Computed values

With r²SCAN+rVV10, we obtain for the reaction O-SbCl2* + Sb(SiMe3)3 → O-SbCl(Sb(SiMe3)2)* + SiMe3Cl (ligand swap with a co-reactant; following O-H* + SbCl3 → O-SbCl2* + HCl; the grafted Sb is bonded to one O of the surface) on α-cristobalite SiO2(101) with 4.9 single silanols per nm² (1.63 nm² cell) (remark: not checked against measurements) an activation barrier from the adsorbed state of 0.92 eV, an apparent barrier referenced to separated reactants of -0.16 eV, a reverse activation energy from the adsorbed products of 1.52 eV and an overall barrier height, largest energy difference between any state and a later, higher one, counting desorption of 0.92 eV.